First-principles data

- Ca24PdSn3O30(O2) (P4mm): r²SCANh volume 14 Å³/atom